crystal & symmetry & functional & remark & result \\
\hline
rhombohedral ZrIn$_3$Bi$_3$Te$_8$ & R-3m, no. 166 & PET-OMAD-S (machine-learned potential) & - & modulus of rigidity (Hill average) 20.17 GPa; Young's modulus (Voigt–Reuss–Hill average) 50.70 GPa; c$_{11}$ 58.08 GPa; c$_{12}$ 19.26 GPa; c$_{13}$ 27.28 GPa; c$_{33}$ 49.08 GPa \\
cubic MnCrW$_2$ & Fm-3m, no. 225 & SOGGA11 & doubtful & modulus of rigidity (Hill average) 104.3 GPa; Young's modulus (Voigt–Reuss–Hill average) 275.6 GPa; c$_{11}$ 407.9 GPa; ν$_H$ 0.321; longitudinal acoustic velocity (polycrystalline average) 5.293 km/s; shear sound speed (polycrystalline) 2.717 km/s \\
MgBeZn4S6 & Cm & PET-MAD-S 1.6 (machine-learned potential) & - & modulus of rigidity (Hill average) 34.08 GPa; Young's modulus (Voigt–Reuss–Hill average) 88.73 GPa; ν$_H$ 0.302; longitudinal acoustic velocity (polycrystalline average) 5.840 km/s; shear sound speed (polycrystalline) 3.111 km/s; Debye temperature from elastic constants 386.8 K \\
tetragonal CrIn$_2$O$_6$ & I-42m, no. 121 & MACE-MPA-0 (machine-learned potential) & - & modulus of rigidity (Hill average) 38.00 GPa; Young's modulus (Voigt–Reuss–Hill average) 103.8 GPa; c$_{11}$ 170.0 GPa; c$_{12}$ 123.2 GPa; c$_{13}$ 96.79 GPa; c$_{33}$ 192.7 GPa \\
cubic IrBa$_2$O$_6$ & Fm-3m, no. 225 & MACE-MPA-0 (machine-learned potential) & - & modulus of rigidity (Hill average) 16.35 GPa; Young's modulus (Voigt–Reuss–Hill average) 44.46 GPa; c$_{11}$ 72.61 GPa; c$_{12}$ 42.85 GPa; c$_{44}$ 17.41 GPa; ν$_H$ 0.360 \\
tetragonal Ta$_2$CuSb$_3$ & P-4m2, no. 115 & MACE-MPA-0 (machine-learned potential) & - & modulus of rigidity (Hill average) 71.94 GPa; Young's modulus (Voigt–Reuss–Hill average) 185.3 GPa; c$_{11}$ 197.9 GPa; c$_{12}$ 121.7 GPa; c$_{13}$ 103.6 GPa; c$_{33}$ 261.3 GPa \\
rhombohedral Mg$_3$HgSe$_2$Te$_2$ & R3m, no. 160 & MACE-MPA-0 (machine-learned potential) & - & modulus of rigidity (Hill average) 13.85 GPa; Young's modulus (Voigt–Reuss–Hill average) 37.09 GPa; c$_{11}$ 62.02 GPa; c$_{12}$ 28.98 GPa; c$_{13}$ 24.46 GPa; c$_{33}$ 64.68 GPa \\
rhombohedral Zn$_2$Mg$_2$STe$_3$ & R3m, no. 160 & PET-OMAD-S (machine-learned potential) & - & modulus of rigidity (Hill average) 16.31 GPa; Young's modulus (Voigt–Reuss–Hill average) 43.48 GPa; c$_{11}$ 65.67 GPa; c$_{12}$ 30.53 GPa; c$_{13}$ 28.69 GPa; c$_{33}$ 84.62 GPa \\
orthorhombic TiSTe & I2$_1$2$_1$2$_1$, no. 24 & MACE-MPA-0 (machine-learned potential) & - & modulus of rigidity (Hill average) 8.05 GPa; Young's modulus (Voigt–Reuss–Hill average) 20.21 GPa; ν$_H$ 0.256; longitudinal acoustic velocity (polycrystalline average) 2.625 km/s; shear sound speed (polycrystalline) 1.502 km/s; Debye temperature from elastic constants 156.2 K \\
La5Sn2O12 & C2/m & SevenNet-0 (machine-learned potential) & - & modulus of rigidity (Hill average) 44.15 GPa; Young's modulus (Voigt–Reuss–Hill average) 118.2 GPa; ν$_H$ 0.339; longitudinal acoustic velocity (polycrystalline average) 5.456 km/s; shear sound speed (polycrystalline) 2.694 km/s; Debye temperature from elastic constants 356.2 K \\
In2BiSe & P4/mmm & PET-OMat-S (machine-learned potential) & - & modulus of rigidity (Hill average) 17.55 GPa; Young's modulus (Voigt–Reuss–Hill average) 46.44 GPa; c$_{11}$ 65.90 GPa; c$_{12}$ 48.01 GPa; c$_{13}$ 15.22 GPa; c$_{33}$ 105.0 GPa \\
rhombohedral SnInAu$_2$ & R3m, no. 160 & MACE-MPA-0 (machine-learned potential) & - & modulus of rigidity (Hill average) 7.14 GPa; Young's modulus (Voigt–Reuss–Hill average) 20.49 GPa; ΔE (vs. Pmmn phase) 63.12 meV/atom; ν$_H$ 0.436; longitudinal acoustic velocity (polycrystalline average) 2.398 km/s; shear sound speed (polycrystalline) 0.810 km/s \\